## Al3GaP4 (space group P-43m)
PBE results
highest zone-centre vibration of the computed cell: 425.1 cm⁻¹
energy of mixing from AlP and GaP in the F-43m structure: 2.252 meV/atom

## Ge2TeS (space group Pm)
PBE results
highest zone-centre vibration of the computed cell: 259.9 cm⁻¹
energy of mixing from GeTe and GeS in the R3m structure: 36.46 meV/atom